When a top Mn atom (originally bonded to 5 Cl) carrying 2 acnac (the surface has 2 Cl fewer; acnac = 4-iminopent-2-en-2-olate) on MnCl2(10-14) (1.58 nm² cell) is calculated with r2SCAN+rVV10, the Bader charge of the Mn atom is 1.50 e, the total Bader charge of the ligands is -1.40 e, the outward displacement of the Mn atom is 0.40 Å, the length of the Mn atom's shortest bond to the surface is 2.57 Å and the number of the Mn atom's remaining bonds to the surface is 3.

We ran r2SCAN meta-GGA on Mn on W's site in WO3 (P21/c) and found that its Bader charge of the Mn atom (defect charge -2) is 2.08 e and its Bader charge of the Mn atom (defect charge -4) is 1.99 e.